Computed values

- the product complex of the gas-phase ligand exchange WOCl4 + In(CH3)3 → WO(CH3)Cl3 + In(CH3)2Cl, singlet: ωB97M-V//ωB97X-D3(BJ) (remark: not checked against measurements) ΔH_298 with respect to the isolated reactants -141.6 kJ/mol
- W(110), with half a layer of O in threefold hollows (2×1), reaction H2O → OH* + H* (dissociative adsorption), 1.13 nm² cell: transition-state theory on RPBE//r²SCAN+rVV10 (remark: r2SCAN+rVV10 missed its lab check on barriers) log10 r (r in s⁻¹ per free site), from the gas phase at 1 Torr and 300 °C 0.4, log10 r (r in s⁻¹ per free site), from the gas phase at 1 Torr and 400 °C 0.7
- F-terminated m-HfO2(-111) (18.3 F nm⁻²), reaction Hf(dmae)* + F* + Hdmae(g) → Hf(dmae)2* + HF(g) (dmae = 2-dimethylaminoethoxide) at a top Hf atom (originally bonded to 6 F; already out on the surface, 6.3 Å from its lattice site), in a rebuilt form of the surface, 1.31 nm² cell: rev-vdW-DF2//r²SCAN+rVV10 (remark: not checked against measurements; includes a rearrangement of the surface; the last uptake includes an O atom's return to its site; the surface has many rebuilt forms, and lower ones may exist; the surface is metastable, as it has a lower form) ligand uptake energy (negative = exothermic) -0.81 eV
- wurtzite BeO, Sr_Be center: DD-RSH-CAM (remark: the carriers may be the host's own; the host's gap may be too wide) (+/0) CTL above the VBM 2.02 eV, donor ionization energy (+/0) 9.65 eV, (0/2-) CTL above the VBM 10.37 eV, (0/2-) CTL below the CBM 1.29 eV
- splitting of Co(CH2CHCH2)(CO)3* into Co(CO)3* and CH2CHCH2* on the silicon-terminated (111) face of CoSi2 already carrying 6.1 adsorbed iodine atoms per square nanometer, 1.49 nm² cell: r²SCAN+rVV10//rev-vdW-DF2 (remark: the same calculation in rev-vdW-DF2 missed its lab check on clean surfaces' barriers; the barrier may be far too high, as the path may not begin at the reactant's lowest pose; the layer rearranges into a higher form than its reference, and a lower one may exist; the search may have missed a lower arrangement of the layer; a lower path may have been missed) forward barrier Ea,fwd, referenced to the adsorbed reactant 1.38 eV, ETS − E(gas-phase reactant) 0.87 eV
- the reaction SiH2F2* → SiHF2* + H* on Rh(211): harmonic transition-state theory on optB88-vdW//rev-vdW-DF2 (remark: the same calculation in rev-vdW-DF2 missed its lab check on barriers; it probably has a faster way to split; no saddle, as the path falls straight to the products; a reactant or product has no intact minimum; further bonds break past the saddle) lg(k_rev/s⁻¹) at 300 °C, site-normalised, unit coverages 13.1
- HfO2(-111) (monoclinic, hydroxylated, 2.3 terminal OH nm⁻² + 2.3 bridging OH nm⁻²), surface Hf atom (bonded to 6 O, and to O of the adsorbate; 1.8 Å below the adsorbate-free surface's top heavy atom) beside the adsorbed product of the step O-SiH2(NHtBu)* + H2O → O-SiH2(OH)* + tBuNH2 (earlier: SiH2(NHtBu)2 binds at O-H and loses NHtBu as tBuNH2), coverage 0.76 per nm²: r²SCAN on r²SCAN+rVV10 geometries (remark: the product may have lower forms) net Bader charge of the hafnium atom in the ground state 2.67 e, Bader charge on Hf in the core-hole state, including the charge of the hole 2.81 e
- hydroxylated (111) surface of MgO bearing 13.1 bridging OH groups per nm², following replacement of 3.3 of these groups per nm² with bromine, 0.92 nm² cell: r²SCAN+rVV10 (remark: from a provisional projection) ICOHP(Br-Mg), mean for added Br bonded to 3 Mg -0.94 eV, ICOBI-derived mean bond order of Br–Mg bonds formed by added Br having 3 Mg in the first coordination shell 0.13
- the aqueous cleavage of the Si-O bond of Si(OH)F2-OH by two HF, 3 further explicit waters, etchant at 1 mol/L, its parts already together, an alternative to the lowest path found, associative path: ωB97M-V/SMD//B3LYP-D4 (remark: this method missed its lab check) ΔG‡(25 °C, largest rise from reactants or any earlier minimum) 39.9 kJ/mol
- non-crystalline In-Zn oxide of metal composition In:Zn = 1:2, O atom (neighbours Zn at 1.99 Å (which has 4 O), In at 2.14 Å (6 O), In at 2.17 Å (6 O), In at 2.17 Å (5 O)), defect-free, quenched sample 1, 1 eV broadening, energy scale calibrated to ZnO's measured peak: LAK with a full core hole on r²SCAN geometries (remark: such values missed their lab check; a learned potential made the glass) onset energy of the oxygen K-edge NEXAFS spectrum at the 0.25 Mb level 531.79 eV, center of gravity of the O K-edge absorption from 528 to 548 eV 538.48 eV, energy position of peak 1 of 2 in the O K-edge X-ray absorption near-edge structure 534.5 eV, photon energy of O K-edge absorption peak 2 of 2 538.6 eV
- pristine (100) face of TiC, ordered monolayer of the carboxylic acid C9H18O2 (R-COOH → RCOO* + ½ H2, R = octyl), 3.57 molecules per nm², 1 per cell: optB88-vdW on rev-vdW-DF2 geometries (remark: this kind of calculation missed its lab check; such changes were mostly too negative; noisy by about 0.05 eV) Φ_coated − Φ_uncoated -0.38 eV
- bixbyite In2O3 (space group #206), Ir_In center, charge +3, spin 3/2, on the In site with 6 O at a mean 2.18 Å, about S6 symmetry, nucleus: In with 6 O at 2.11 to 2.27 Å, 3.88 Å from the atom with the most spin, mean of 6 alike: r²SCAN on HSE06 geometries ¹¹⁵In nuclear quadrupole coupling constant -140 MHz, N↑ − N↓ in the atom's Voronoi cell 0.001 electrons